First-principles data

## bare p(2×2)-reconstructed Si0.5Ge0.5(100) surface with buckled dimers, one impact of a neutral 35 eV Ar atom, normal incidence, impact line 0.80 Å from a top Ge atom and 1.81 Å from another Ge atom 1.5 Å below the top, slab at 0 K
DFT (r2SCAN) results
remark: not checked against measurements; not converged with the k-mesh; one trajectory, not a mean
total-energy difference, final state (relaxed slab, departed species at rest) minus initial state (undisturbed slab, free projectile): 3.68 eV

## Si(111):H (one H per top Si atom) after exchange of 7.8 H per nm² for F, one impact of a neutral 25 eV Ar atom, impinging along the normal, aimed 0.1 Å from the highest Si, with the line 0.10 Å from an F atom 1.6 Å over the top and 0.10 Å from an Si atom in the top level, surface at 0 K
PBEsol on r2SCAN geometries results
remark: not checked against measurements; one trajectory, not a mean
total-energy difference, final state (relaxed slab, departed species at rest) minus initial state (undisturbed slab, free projectile): 6.70 eV

## Mo(110)(2×1)-O at half-monolayer coverage, threefold-hollow sites, one impact of a neutral 50 eV Ar atom, normal incidence, impact parameter 0.72 Å to O (1.1 Å above the top) and 0.97 Å to Mo (0.1 Å below the top), slab at 0 K
DFT (r2SCAN) results
remark: not checked against measurements; one trajectory, not a mean
total-energy difference, final state (relaxed slab, departed species at rest) minus initial state (undisturbed slab, free projectile): 0.58 eV

## chlorinated m-HfO2(-111) with 2.3 terminal Cl and 6.9 bridging Cl per nm², one impact of a neutral 50 eV Ar atom, polar angle 0°, aim offset 0.1 Å from the middle of the largest open gap between the top atoms, incoming line 0.14 Å from O (0.6 Å below top) and 1.89 Å from Hf (0.1 Å below top), 0 K substrate
RPBE on r2SCAN geometries results
remark: not checked against measurements; the slab is thin for this impact; one trajectory, not a mean
net energy change after the Ar impact: relaxed slab with the Ar plus whatever left it at rest, minus pristine slab plus free Ar: 6.25 eV

## reconstructed, unterminated β-Si3N4(0001) slab, one impact of a neutral 50 eV Ar atom, incident 55° off normal, on a line 0.82 Å from N 0.5 Å below the top and 1.53 Å from Si 1.9 Å below the top, slab at 0 K
DFT (r2SCAN) results
remark: not checked against measurements; one trajectory, not a mean
total-energy difference, final state (relaxed slab, departed species at rest) minus initial state (undisturbed slab, free projectile): 5.68 eV